Computed values

PbCu4(SeO3)4Br2 (space group C2/c); r2SCAN+U; volume per atom 16.3 Å³ per atom
GdSeAt (space group Pmmn); r2SCAN+rVV10; effective mass of holes in the c direction 0.69 m_e; b-axis hole mass mh,b 0.87 m_e; mh* (∥ a) 1.1 m_e